We ran r2SCAN on IrCo₈ (space group #139) (at a pressure of 12 GPa) and found that its computed band gap is 0.00 eV.